{"formula": "trigonal ordered Hf₀.₂₅Ti₀.₇₅As", "sg": "P3m1, No. 156", "xc": "r2SCAN meta-GGA", "field gradient Vzz (Hf) [×10²¹ V/m²]": -7.14, "field gradient's asymmetry (Hf)": 0.00, "quadrupole coupling size (Hf) [MHz]": 582, "highest NQR line (Hf) [MHz]": 125}
{"formula": "hexagonal AgCa₂P₃Zn₂", "sg": "P6₃/mmc, No. 194", "xc": "r2SCAN meta-GGA", "colour CIELAB (L*)": 68, "colour CIELAB (a*)": 0.00, "colour CIELAB (b*)": -8, "colour CIELAB (C*)": 8}
{"formula": "tetragonal Ag₃Al₄La₂Zn", "sg": "P-4m2, No. 115", "xc": "r2SCAN meta-GGA", "bulk modulus [GPa]": 82}
{"formula": "hexagonal Co₃PtSc₂", "sg": "P6₃/mmc, No. 194", "xc": "r2SCAN meta-GGA", "states at the Fermi level [per eV per atom]": 0.49}
{"formula": "tetragonal Ba₂PdZn₇", "sg": "P-4m2, No. 115", "xc": "r2SCAN meta-GGA", "mean Bader charge (Ba) [e]": 1.23, "mean Bader charge (Pd) [e]": -0.77, "mean Bader charge (Zn) [e]": -0.24}
{"formula": "monoclinic GePt₈Zn₂", "sg": "C2/m, No. 12", "xc": "r2SCAN meta-GGA", "electrons per atom (filled shells, Ge 4p)": 2.7, "band centre from the Fermi level (filled shells, Ge 4p) [eV]": -5.16}
{"formula": "rhombohedral PaSe₃Tl", "sg": "R-3, No. 148", "xc": "r²SCAN+rVV10", "electron density of states mass [m_e]": 15, "effective density of conduction states at 300 K [per cm³]": 1.4e+21, "distance to the next conduction band [eV]": 0.01, "hole mass [m_e]": 0.70, "hole density of states mass [m_e]": 0.74, "effective density of valence states at 300 K [per cm³]": 1.6e+19}
{"formula": "monoclinic CeN₆Th₅", "sg": "C2/m, No. 12", "xc": "r2SCAN meta-GGA", "calculated band gap with spin-orbit coupling [eV]": 0.00}
{"formula": "β-germanium(IV) nitride", "xc": "r2SCAN meta-GGA", "mean electron mass [electron masses]": 0.27}
{"formula": "Nb8Ni2PdSb4", "sg": "I-42m", "xc": "r2SCAN meta-GGA", "interband ε2 (0.5 eV)": 76, "interband ε2 (0.75 eV)": 54, "interband ε2 (1 eV)": 38, "interband ε2 (1.25 eV)": 35, "interband ε2 (1.5 eV)": 29, "interband ε2 (2 eV)": 23}
{"formula": "trigonal BaLi₂MgO₈P₂", "sg": "P-3, No. 147", "xc": "r2SCAN meta-GGA", "bulk over shear modulus": 1.57, "longitudinal sound speed [km/s]": 6.69, "transverse sound speed [km/s]": 3.93, "mean sound speed [km/s]": 4.36, "Debye temperature [K]": 581, "minimum lattice thermal conductivity [W/(m K)]": 1.6}
{"formula": "Sr11Ir4O24", "sg": "I41/a", "xc": "r2SCAN meta-GGA", "energy of formation [eV per atom]": -2.21}
{"formula": "rhombohedral Al₄IrPd₃", "sg": "R3, No. 146", "xc": "r2SCAN meta-GGA", "interband ε2 (0.5 eV)": 56, "interband ε2 (0.75 eV)": 26, "interband ε2 (1 eV)": 14, "interband ε2 (1.25 eV)": 17, "interband ε2 (1.5 eV)": 21, "interband ε2 (2 eV)": 19}
{"formula": "monoclinic Ni₈PSi₂", "sg": "C2/m, No. 12", "xc": "r2SCAN meta-GGA", "electrons per atom (filled shells, Ni 3d)": 8.9, "band centre from the Fermi level (filled shells, Ni 3d) [eV]": -2.17, "electrons per atom (filled shells, Si 3p)": 3.2, "band centre from the Fermi level (filled shells, Si 3p) [eV]": -4.89, "electrons per atom (filled shells, P 3p)": 3.8, "band centre from the Fermi level (filled shells, P 3p) [eV]": -5.96}
{"formula": "cubic C₁₂La₂₁Mn₈Si₇", "sg": "Fm-3m, No. 225", "xc": "r2SCAN meta-GGA", "states at the Fermi level [per eV per atom]": 0.45}
{"formula": "orthorhombic Au₂Pd₃Zr", "sg": "Cmmm, No. 65", "xc": "r2SCAN meta-GGA", "states at the Fermi level per eV per atom of its element (Zr 4d)": 0.66, "states at the Fermi level per eV per atom of its element (Pd 4d)": 0.13, "states at the Fermi level per eV per atom of its element (Au 5d)": 0.079}
{"formula": "tetragonal F₄HgYb", "sg": "P4/mmm, No. 123", "xc": "r2SCAN meta-GGA", "colour CIELAB (L*)": 21, "colour CIELAB (a*)": 8, "colour CIELAB (b*)": -5, "colour CIELAB (C*)": 9}
{"formula": "monoclinic AuBiIn", "sg": "C2/m, No. 12", "xc": "r²SCAN+rVV10", "plasma frequency [eV]": 5.75, "rms Fermi velocity [×10⁵ m/s]": 9.93, "resistivity times mean free path [×10⁻¹⁶ Ω m²]": 15.5, "lowest plasma frequency [eV]": 4.76, "highest plasma frequency [eV]": 6.21, "resistivity times mean free path along best axis [×10⁻¹⁶ Ω m²]": 13.4}
{"formula": "rhombohedral Ba₃GeO₅", "sg": "R3m, No. 160", "xc": "r2SCAN meta-GGA", "electron density of states mass [m_e]": 0.43, "effective density of conduction states at 300 K [per cm³]": 7.1e+18, "distance to the next conduction band [eV]": 1.06, "hole mass [m_e]": 6.5, "hole density of states mass [m_e]": 9.5, "effective density of valence states at 300 K [per cm³]": 7.3e+20}
{"formula": "rhombohedral Ag₄Mg₃", "sg": "R-3, No. 148", "xc": "r2SCAN meta-GGA", "permittivity at 633 nm (ε1)": -12, "permittivity at 633 nm (ε2)": 7.7}
{"formula": "orthorhombic ordered ZrGa₁.₅Al₁.₅", "sg": "Pmmm, No. 47", "xc": "r2SCAN meta-GGA", "bulk modulus [GPa]": 106}
{"formula": "Ca2Au3Sn2", "sg": "R-3m", "xc": "r2SCAN meta-GGA", "wavelength (dip in reflectance) [nm]": 660, "reflectance (dip in reflectance) [%]": 57}
{"formula": "orthorhombic ordered Cd₀.₅Zn₀.₅O", "sg": "Pna2₁, No. 33", "xc": "r2SCAN meta-GGA", "gap slope with pressure [meV/GPa]": 2.9, "calculated gap slope with log volume [eV]": -0.37, "calculated least direct gap slope with log volume [eV]": -0.37, "hydrostatic bulk modulus [GPa]": 127}
{"formula": "monoclinic Au₇Mg₃", "sg": "C2/m, No. 12", "xc": "r2SCAN meta-GGA", "interband ε2 (3 eV)": 6.1, "interband ε2 (5 eV)": 4.3}
{"formula": "orthorhombic ordered SnTe₀.₇₅S₀.₂₅", "sg": "Pmn2₁, No. 31", "case": "Sn-119 Moessbauer spectrometry", "xc": "r²SCAN+rVV10", "mean isomer shift against CaSnO3 or SnO2 [mm/s]": 3.51}
{"formula": "rhombohedral FeO₂Sb", "sg": "R-3m, No. 166", "xc": "r²SCAN+U", "field gradient Vzz (O) [×10²¹ V/m²]": 3.72, "field gradient's asymmetry (O)": 0.00, "quadrupole coupling size (O) [MHz]": 2.30, "highest NQR line (O) [MHz]": 0.691}
{"formula": "monoclinic CsF₈Pu₂", "sg": "C2/m, No. 12", "xc": "r²SCAN+U", "states at the Fermi level [per eV per atom]": 0.69}
{"formula": "orthorhombic Au₅SrZn₂", "sg": "Immm, No. 71", "xc": "r2SCAN meta-GGA", "interband ε2 (3 eV)": 5.3, "interband ε2 (5 eV)": 4.5}
{"formula": "orthorhombic Al₆Cu₂Ni", "sg": "Immm, No. 71", "xc": "r2SCAN meta-GGA", "electrons per atom (filled shells, Ni 3d)": 8.9, "band centre from the Fermi level (filled shells, Ni 3d) [eV]": -2.41, "electrons per atom (filled shells, Cu 3d)": 9.7, "band centre from the Fermi level (filled shells, Cu 3d) [eV]": -4.18, "electrons per atom (filled shells, Al 3p)": 2.2, "band centre from the Fermi level (filled shells, Al 3p) [eV]": -3.49}
{"formula": "trigonal ordered Ba₀.₅Ca₀.₅MgGe", "sg": "P-3m1, No. 164", "xc": "r2SCAN meta-GGA", "absorption of a small sphere in water (400 to 700 nm) [μm²/μm³]": 12, "absorption of a small sphere in water (700 to 1350 nm) [μm²/μm³]": 2.4}
{"formula": "tetragonal In₄La₅Mg₄", "sg": "I4/m, No. 87", "xc": "r2SCAN meta-GGA", "states at the Fermi level per eV per atom of its element (La 5d)": 0.92, "states at the Fermi level per eV per atom of its element (La 4f)": 0.084, "states at the Fermi level per eV per atom of its element (In 5s)": 0.019, "states at the Fermi level per eV per atom of its element (In 5p)": 0.48}
{"formula": "tetragonal Al₄La₂Pt₃Zn", "sg": "P-4m2, No. 115", "xc": "r2SCAN meta-GGA", "field gradient Vzz (La) [×10²¹ V/m²]": 7.88, "field gradient's asymmetry (La)": 0.25, "quadrupole coupling size (La) [MHz]": 39.2, "highest NQR line (La) [MHz]": 8.36, "field gradient Vzz (Zn) [×10²¹ V/m²]": -3.04, "field gradient's asymmetry (Zn)": 0.00}